Computed values

## Al2B28Mg (P1)
DFT-HSE06 results
theoretical band gap: 1.38 eV